formula; symmetry; case; method; work function φ [eV]
Sn4Rh; No. 142; (110) slab, 8.9 Å film; r2SCAN meta-GGA; 4.35